Computed values

rhombohedral Cr5Al2CN2 in R-3m, No. 166, (11-20)-layered antiferromagnetic order
functional: DFT-LDA
calculated energy band gap: 0.00 eV

Nb5MoCo4 in P4/mmm
functional: r²SCAN
volumetric mass density: 9.085 g/cm³
average nearest-neighbor distance: 2.660 Å
a-axis length: 3.199 Å
c-axis length: 14.22 Å
⟨d⟩ from the Nb site to its 14 NNs: 2.848 Å